DFT results

Formula, Space group, Case, Theory, Result
monoclinic Ge1 N4 Si2, P2₁/m, "C dopant on a N site (site 1 of 4), 6.25% C doping", DFT-PBE, cell spin magnetic moment 1 Bohr magnetons; max. atomic spin moment ms 0.234 Bohr magnetons
rhombohedral Hf1 I2 N2 Zr1, R3m, -, PBE+D3(BJ), hole effective mass (harmonic mean over directions) 0.625 m₀; GH 27.29 GPa; isotropic Young's modulus in the Voigt–Reuss–Hill (VRH) scheme 69.98 GPa; C11 168.4 GPa; C12 64.84 GPa